| crystal | symmetry | case | functional | remark | result |
|---|---|---|---|---|---|
| nickel monoaluminide (NiAl) | Pm-3m | random substitution of nickel by fluorine, 12% of Ni sites, equivalent to 6.1 per 100 total lattice sites | DFT-PBEsol | many defects may have changed form on relaxing | rms displacement u_rms of atoms from their lattice sites 0.25 Å; maximum principal strain of any cell against the equal-volume ideal crystal, uncertainty up to 2 percentage points 0.5 % |
| tantalum carbide (TaC) | Fm-3m | random substitution of tantalum by copper, 6% of Ta sites, equivalent to 2.9 per 100 total lattice sites | DFT-PBEsol | - | rms displacement u_rms of atoms from their lattice sites 0.07 Å; maximum principal strain of any cell against the equal-volume ideal crystal, uncertainty up to 2 percentage points 0.1 % |
| trinickel aluminide (Ni3Al) | Pm-3m | randomly distributed O interstitials, concentration of 2.9 per 100 lattice sites, magnetic moments initialized parallel | DFT-PBEsol | - | rms displacement u_rms of atoms from their lattice sites 0.07 Å; maximum principal strain of any cell against the equal-volume ideal crystal, uncertainty up to 2 percentage points 0.1 %; average number of Al neighbors per interstitial atom 2; average number of Ni neighbors per interstitial atom 4 |
| tantalum (Ta) | Im-3m | random substitution of tantalum by copper, c = 12.0/100 per lattice site | DFT-PBEsol | - | rms displacement u_rms of atoms from their lattice sites 0.08 Å; maximum principal strain of any cell against the equal-volume ideal crystal, uncertainty up to 2 percentage points 0.8 % |
| tungsten (W) | Im-3m | random substitution of tungsten by zinc, c = 12.0/100 per lattice site | DFT-PBEsol | - | rms displacement u_rms of atoms from their lattice sites 0.04 Å; maximum principal strain of any cell against the equal-volume ideal crystal, uncertainty up to 2 percentage points 0.2 % |